{"compound": "KBiSeTe", "space_group": "R3m", "method": "r²SCAN", "electron band mass [m₀]": 0.18}
{"compound": "Ni2Au3CuSn6", "space_group": "P-31c", "method": "r²SCAN", "density of electronic states g(E) within roughly 0.4 eV on either side of the Fermi level [states/eV per atom]": 0.379, "energy difference ΔE with respect to the P-31m arrangement having 67% dissimilar-atom pairs [meV atom⁻¹]": 0.834}
{"compound": "CO2-III", "space_group": "Cmce", "system": "+0.75% biaxial strain in the (010) plane", "method": "HSE06+D3", "calculated bandgap energy [eV]": 8.33}
{"compound": "Nb2TaN3", "space_group": "I4/mmm", "method": "GGA-PBEsol", "heat of formation [eV/atom]": -1.17}